DFT results

crystal & symmetry & case & functional & electron affinity (EA) [eV] \\
\hline
GeCrTe$_{3}$ & R$\bar{3}$ & 2D slab, 2-layer slab & rev-vdW-DF2 & 4.86 \\